- HF + HCOOH (T = 180 °C, p = 1000 Pa): PBE-D3 (remark: the pressure is the additive's, beside 1,000 Pa of HF) share of the nitride etch rate (ER) from the helper molecule 0.94, E(TS) on oxide with the co-reactant 0.03 eV, log10 of the nitride etch rate in nm/min 0.74, log10 of the nitride selectivity 5.47
- HF with O=C(O)C(F)(F)C(F)(F)F at 265 °C and 3000 Pa: B3LYP-D3(BJ) saddle energies with OrbMol vibrations in Eyring rates (remark: the pressure is the additive's, beside 1,000 Pa of HF) share of the nitride etch rate (ER) from the helper molecule 0.83, log10 of the nitride etch rate in nm/min -1.99, log10 of the nitride selectivity 3.40